Computed values

Compound & Method & Remark & Standard deviation over sites of the filled Kohn-Sham level of H (charge -1) [eV] \\
\hline
interstitial H in amorphous In-Si-Zn oxide (In:Si:Zn = 3:1:2) & HSE06 & a learned potential made the glass; probably too shallow; leaves out levels buried in the valence band & 0.34 \\